V_Si near SiO2/4H-SiC on the polar (0001) and (000-1) faces, site bound to 4 C in 4H-SiC, 3.8 Å from interface 2, where its (000-1) carbon face meets SiO2 by HSE06 hybrid DFT (remark: one site in one model; the defect moves or rebonds away from this site; this method missed its lab check; includes rebonding) => vertical charge transition level (charge 0 to -1) above the valence-band maximum of 4H-SiC 3.08 eV, Franck-Condon relaxation energy in charge state -1 after the vertical transition from 0 0.94 eV, vertical charge transition level (charge -1 to 0) above the valence-band maximum of 4H-SiC 1.13 eV, Franck-Condon relaxation energy in charge state 0 after the vertical transition from -1 1.01 eV, mass-weighted displacement ΔQ between charge states 0 and -1 9.6 amu^½ Å
indium nitride (InN), ruthenium interstitial (Ru_i), using elemental reference phases for the atomic chemical potentials by r2SCAN with HSE06 band edges (remark: an unsure finite-size correction; a lower state may be missing; not checked against measurements) => E_form (E_F at midgap) 2.83 eV, most stable charge state with the Fermi level at midgap 3 e
a-InGaZnO4 (cooled at 270 K/ps) with interstitial F, site of a twofold-coordinated fluoride anion at charge -1, F–Ga distances of 1.97 and 2.03 Å, Fermi energy at the conduction band edge, with respect to ½F2 by HISS (remark: a learned potential made the glass; not checked against measurements; one site in one model) => charged-state formation energy (q = -1) -4.06 eV
amorphous SiO2 with 4.1 OH/nm², reaction [C4H7O2]* + MoCl5 → Cl* + [C4H7O2]MoCl4 at a full inhibitor layer of butanoic acid (bound by nPrCOOH + OH* → C4H7O2* + H2O; 3.4 per nm²), 1.45 nm² of surface per supercell by optB88-vdW//r2SCAN+rVV10 (remark: not checked against measurements; one patch of a glass that a learned potential made; the separated products may be too high; the slab has a lower form) => E(separated products) − E(separated reactants) 0.29 eV
clean tungsten (110) surface, MoCl5 adsorbed on a full inhibitor layer of benzaldehyde (bound by benzaldehyde → C7H5O* + ½ H2; 2.0 per nm²), less one molecule per cell,, 1.48 nm² of surface per supercell by transition-state theory on r2SCAN+rVV10 (remark: not checked against measurements; with estimated vibrations) => Arrhenius activation energy E_a,des for desorption of the intact molecule, T = 400 °C 6.67 eV, log10 of the prefactor of molecular desorption in s⁻¹ at 400 °C 18.7, log10 of the molecular desorption rate constant in s⁻¹ at 250 °C -45.6, log10 of the molecular desorption rate constant in s⁻¹ at 400 °C -31.3, log10 of the molecular desorption rate constant in s⁻¹ at 550 °C -22.2
gas-phase reaction BH2(NiPr2) → BH2(NHiPr) + propene by r2SCAN-D4//PBE0-D3(BJ) (remark: not checked against measurements) => enthalpy change of the reaction at 298 K 67.2 kJ mol⁻¹
tetragonal (P42/nmc) ZrO2 with Ti on 6.25% of the cation sites, stress-free, one quasi-random Zr30Ti2O64 cell by HSE06 on r2SCAN+rVV10 geometries (remark: not checked against measurements) => shift of the highest occupied level from its position in the polar Pca2_1 phase, using anion alignment -0.13 eV, CBM relative to the polar Pca21 phase's CBM, anion-aligned 0.29 eV
clean ruthenium (0001) surface, reaction MoO2Cl2 → MoOCl2* + O* at a full inhibitor layer of ethanol (bound by EtOH → C2H5O* + ½ H2; 5.7 per nm²), less one molecule per cell,, surface cell area 1.57 nm², p = 10 Pa by transition-state theory on rev-vdW-DF2//r2SCAN+rVV10 (remark: not checked against measurements; from a constrained structure, not a true saddle; its electronic state is in doubt; the adsorbed precursor is ionized, so this holds only at about one per cell; the inhibitors move aside, over an unknown barrier; the rate leaves out the wait in a deeper state, so may be far too fast; the top may be a constrained point on the way into the layer; with estimated vibrations) => activation energy for reaction out of the adsorbed state from the Arrhenius equation at 400 °C 0.08 eV, log10 of the surface reaction rate constant relative to the adsorbed state, k in s⁻¹, T = 400 °C 11.6
amorphous oxide with a metal composition of In:Ga:Zn = 1:4:1, In atom (bonded to 5 O; 2.85 Å from the defect) at interstitial H (charge -1; as H on metal; nearest metals Ga at 1.6 Å, Zn at 2.5 Å, Ga at 2.7 Å, In at 2.9 Å and In at 3.3 Å) by r2SCAN meta-GGA (remark: such values missed their lab check, which had only other elements; a learned potential made the glass; usually not the lowest form at this charge) => ¹¹⁵In nuclear quadrupole coupling constant (C_Q) -156 MHz, EFG tensor asymmetry 0.71
hydroxylated monoclinic HfO2(-111), with 2.3 terminal OH and 2.3 bridging OH per nm², band of the O-H stretch of hydrogen-bonded OH bonded to two Hf (one mode per cell) at the reacting site before the step OH* + CF3COOH → O2CCF3* + H2O, 1.3 nm² cell by DFT (PBEsol) (remark: not checked against measurements) => absolute IR intensity A per cell (E-field perpendicular to the surface) 47 km/mol
cluster of 2 Pt atoms on Ti(0001), lowest-energy isomer identified, without surface reaction by RPBE (remark: the same calculation in r2SCAN+rVV10 missed its lab check; the slab's magnetism may be an artefact) => energy released per atom when isolated adatoms aggregate into the cluster (positive if exothermic) -0.05 eV, detachment energy of one atom to an isolated adatom -0.11 eV, ΔE per atom relative to bulk metal -1.69 eV, energy released per atom on forming the adsorbed cluster from free gas-phase atoms (positive if exothermic) 6.52 eV
magnesium oxide (MgO), oxygen-site chlorine (ClO), defects of charge +1 at 1×10²⁰ cm⁻³, 300 K, single-mode relaxation time approximation, no scattering by free electrons or holes by r2SCAN + T-matrix and Boltzmann transport (remark: this method missed its lab check on dopants that give free carriers; the defect's scattering is probably a little low) => vibrational frequency below which modes carry 50% of the phonon heat flux 5.6 THz, phonon mean free path at 50% cumulative thermal conductivity 39 nm